crystal & system & theory & remark & result \\
\hline
amorphous oxide of In and Ga in the atomic ratio 2:1 & Ga atom (neighbours O at 1.90, 1.91, 1.97 and 2.02 Å; H at 1.72 Å; nearest metal Ga at 3.11 Å; 1.72 Å from the defect) at an O vacancy with one H 4.4 Å away (charge +1; as H on metal; the missing O was bonded to 1 In and 2 Ga; the metals nearest to the vacant site are Ga at 2.1 Å, Ga at 2.5 Å, In at 2.7 Å, In at 3.1 Å and Ga at 3.2 Å) & LAK on r2SCAN geometries & such values missed their lab check; a learned potential made the glass & quadrupole coupling C_Q of ⁷¹Ga 13.7 MHz; field-gradient asymmetry η 0.13 \\
amorphous In-Ga-Zn oxide (In:Ga:Zn = 3:1:1) & Ga atom (bonded to 4 O; 3.67 Å from the defect) at interstitial H (charge -1; as H on metal; nearest metals Zn at 1.6 Å, In at 2.0 Å, In at 2.7 Å, Ga at 3.1 Å and In at 3.4 Å) & r²SCAN & such values missed their lab check; a learned potential made the glass; usually not the lowest form at this charge & quadrupole coupling C_Q of ⁷¹Ga -11.6 MHz; field-gradient asymmetry η 0.66 \\
amorphous oxide of In and Ga in the atomic ratio 1:5 & Ga atom (bonded to 4 O; 3.97 Å from the defect) at an O vacancy (charge +2; the missing O was bonded to 1 In and 2 Ga; nearest metals Ga at 2.5 Å, In at 2.7 Å, In at 3.4 Å, Ga at 3.6 Å and Ga at 3.7 Å) & HSE06 on r2SCAN geometries & such values missed their lab check; a learned potential made the glass; includes a lasting rearrangement of the glass & quadrupole coupling C_Q of ⁷¹Ga 8.7 MHz \\
In-Ga-Zn oxide (amorphous, 3:2:1 metal atomic ratio) & Ga atom (with a share of the trapped electrons; neighbours O at 1.88, 1.91 and 1.98 Å; nearest metal In at 2.63 Å; 1.59 Å from the defect) at an O vacancy holding one H (charge -1; as H on metal; the missing O was bonded to 2 In, 1 Ga and 1 Zn; nearest metals Ga at 1.6 Å, In at 2.1 Å, In at 2.2 Å, Zn at 2.9 Å and Zn at 3.0 Å) & HSE06 on r2SCAN geometries & such values missed their lab check; a learned potential made the glass; it may ionize in a larger cell; metals trap two of the electrons, and in HSE06 such forms are almost never as stable as charge +1 & quadrupole coupling C_Q of ⁷¹Ga 19.9 MHz; field-gradient asymmetry η 0.75 \\
In-Ga-Zn oxide (amorphous, 1:4:1 metal atomic ratio) & Ga atom (neighbours O at 1.89, 1.93, 1.95, 2.01 and 2.28 Å; H at 1.77 Å; nearest metal Ga at 2.97 Å; 1.77 Å from the defect) at interstitial H (charge -1; as H on metal; nearest metals Ga at 1.8 Å, In at 1.9 Å, Ga at 2.2 Å, Ga at 3.2 Å and Ga at 3.3 Å) & HSE06 on r2SCAN geometries & such values missed their lab check; a learned potential made the glass; usually not the lowest form at this charge; includes a lasting rearrangement of the glass & quadrupole coupling C_Q of ⁷¹Ga 17.0 MHz; field-gradient asymmetry η 0.43 \\
In-Ga-Zn oxide (amorphous, 1:1:4 metal atomic ratio) & Ga atom (bonded to 4 O; 3.97 Å from the defect) (the higher in coupling of 2 such) at an O vacancy with one H 4.2 Å away (charge -1; as H on metal; the missing O was bonded to 4 Zn; the metals nearest to the vacant site are Zn at 1.5 Å, Zn at 1.7 Å, In at 2.1 Å, Zn at 2.7 Å and Zn at 3.3 Å) & LAK on r2SCAN geometries & such values missed their lab check; a learned potential made the glass; it may ionize in a larger cell; metals trap two of the electrons, and in HSE06 such forms are almost never as stable as charge +1 & quadrupole coupling C_Q of ⁷¹Ga 15.2 MHz \\
amorphous oxide of Ga and Zn in the atomic ratio 2:1 & Ga atom (bonded to 4 O at 1.80 to 1.90 Å), non-defective cell, melt-quench realization 3 & LAK on r2SCAN geometries & such values missed their lab check; a learned potential made the glass & quadrupole coupling C_Q of ⁷¹Ga 16.0 MHz \\
In-Ga-Zn oxide (amorphous, 1:2:1 metal atomic ratio) & Ga atom (bonded to 4 O; 2.37 Å from the defect) at interstitial H (charge -1; as a hydroxyl; nearest metals Ga at 2.4 Å, Zn at 2.6 Å, In at 3.0 Å, Ga at 3.1 Å and Ga at 3.5 Å) & HSE06 on r2SCAN geometries & such values missed their lab check; a learned potential made the glass; it may ionize in a larger cell; metals trap two of the electrons, and in HSE06 such forms are almost never as stable as charge +1 & quadrupole coupling C_Q of ⁷¹Ga -13.9 MHz \\
amorphous Ga2O3 & Ga atom (bonded to 5 O; 3.15 Å from the defect) at an O vacancy holding one H (charge -1; as H on metal; the missing O was bonded to 3 Ga; nearest metals Ga at 1.9 Å, Ga at 2.0 Å, Ga at 2.2 Å, Ga at 3.0 Å and Ga at 3.2 Å) & r²SCAN & such values missed their lab check; a learned potential made the glass; metals trap two of the electrons & quadrupole coupling C_Q of ⁷¹Ga 15.8 MHz; field-gradient asymmetry η 0.43 \\
amorphous oxide of Ga and Zn in the atomic ratio 1:1 & Ga atom (bonded to 4 O; 3.52 Å from the defect) at an O vacancy holding two H (charge 0; as two H on metals; the missing O was bonded to 2 Ga and 1 Zn; nearest metals Ga at 1.8 Å, Zn at 2.0 Å, Zn at 3.0 Å, Zn at 3.1 Å and Ga at 3.2 Å) & HSE06 on r2SCAN geometries & such values missed their lab check; a learned potential made the glass; includes a lasting rearrangement of the glass; the sign means little, as η is near 1 & quadrupole coupling C_Q of ⁷¹Ga 12.5 MHz \\
amorphous oxide of Ga and Zn in the atomic ratio 1:2 & Ga atom (bonded to 4 O at 1.80 to 1.90 Å) (the lower in coupling of 2 such), non-defective cell, melt-quench realization 5 & LAK on r2SCAN geometries & such values missed their lab check; a learned potential made the glass & quadrupole coupling C_Q of ⁷¹Ga -19.9 MHz \\
In-Ga-Zn oxide (amorphous, 2:3:1 metal atomic ratio) & Ga atom (bonded to 4 O at 1.84 to 1.91 Å), non-defective cell, melt-quench realization 7 & r2SCAN with semicore states & such values missed their lab check; a learned potential made the glass; the sign means little, as η is near 1 & quadrupole coupling C_Q of ⁷¹Ga -20.1 MHz \\
In-Ga-Zn oxide (amorphous, 2:1:2 metal atomic ratio) & Ga atom (bonded to 4 O at 1.81 to 1.86 Å), non-defective cell, melt-quench realization 5 & r2SCAN with semicore states & such values missed their lab check; a learned potential made the glass & quadrupole coupling C_Q of ⁷¹Ga -12.0 MHz \\
amorphous In-Ga oxide (In:Ga = 1:2) & Ga atom (bonded to 4 O; 3.05 Å from the defect) at interstitial H (charge -1; as H on metal; nearest metals In at 1.8 Å, In at 1.9 Å, Ga at 2.6 Å, Ga at 3.0 Å and Ga at 3.1 Å) & LAK on r2SCAN geometries & such values missed their lab check; a learned potential made the glass; usually not the lowest form at this charge; includes a lasting rearrangement of the glass; the sign means little, as η is near 1 & quadrupole coupling C_Q of ⁷¹Ga 11.5 MHz \\
amorphous oxide of Ga and Zn in the atomic ratio 5:1 & Ga atom (bonded to 4 O and 1 H; to 4 O without the defect; 1.75 Å from the defect) at interstitial H (charge -1; as H on metal; nearest metals Zn at 1.6 Å, Ga at 1.7 Å, Ga at 3.0 Å, Ga at 3.1 Å and Ga at 3.6 Å) & r²SCAN & such values missed their lab check; a learned potential made the glass; usually not the lowest form at this charge & quadrupole coupling C_Q of ⁷¹Ga -23.1 MHz; field-gradient asymmetry η 0.26 \\
amorphous In-Ga-Zn oxide (In:Ga:Zn = 1:3:2) & Ga atom (bonded to 4 O; 3.67 Å from the defect) at an O vacancy holding one H (charge +1; as H on metal; the missing O was bonded to 2 Ga and 2 Zn; nearest metals Zn at 1.7 Å, Ga at 1.9 Å, Ga at 2.3 Å, Zn at 2.4 Å and Ga at 3.4 Å) & HSE06 on r2SCAN geometries & such values missed their lab check; a learned potential made the glass & quadrupole coupling C_Q of ⁷¹Ga -15.1 MHz \\
amorphous In-Ga-Zn oxide (In:Ga:Zn = 1:3:6) & Ga atom (bonded to 4 O; 3.73 Å from the defect) at an O vacancy holding one H (charge +1; as H on metal; the missing O was bonded to 1 Ga and 3 Zn; nearest metals Ga at 1.7 Å, Zn at 2.0 Å, Zn at 2.1 Å, Zn at 2.6 Å and Zn at 3.4 Å) & LAK on r2SCAN geometries & such values missed their lab check; a learned potential made the glass & quadrupole coupling C_Q of ⁷¹Ga 19.3 MHz \\
amorphous oxide of In and Ga in the atomic ratio 1:1 & Ga atom (bonded to 4 O; 3.92 Å from the defect) at interstitial H (charge -1; as H on metal; nearest metals Ga at 1.5 Å, In at 2.0 Å, In at 2.8 Å, Ga at 3.1 Å and In at 3.5 Å) & HSE06 on r2SCAN geometries & such values missed their lab check; a learned potential made the glass; usually not the lowest form at this charge & quadrupole coupling C_Q of ⁷¹Ga 17.0 MHz \\
amorphous Ga-Zn oxide (Ga:Zn = 1:5) & Ga atom (bonded to 4 O; 3.32 Å from the defect) at an O vacancy holding one H (charge -1; as H on metal; the missing O was bonded to 2 Ga and 1 Zn; nearest metals Ga at 1.6 Å, Zn at 2.0 Å, Ga at 2.9 Å, Zn at 3.0 Å and Zn at 3.3 Å) & HSE06 on r2SCAN geometries & such values missed their lab check; a learned potential made the glass; metals trap two of the electrons, and in HSE06 such forms are almost never as stable as charge +1 & quadrupole coupling C_Q of ⁷¹Ga -19.7 MHz \\
In-Ga-Zn oxide (amorphous, 2:1:3 metal atomic ratio) & Ga atom (bonded to 4 O at 1.83 to 1.88 Å), non-defective cell, melt-quench realization 3 & LAK on r2SCAN geometries & such values missed their lab check; a learned potential made the glass & quadrupole coupling C_Q of ⁷¹Ga 12.7 MHz \\